Calculated properties

We ran HISS on copper-site titanium in CuAu I (1 in every 16 substituted) and found that its electronic DOS in a window of about ±0.4 eV centered on the Fermi energy is 0.241 states/eV per atom.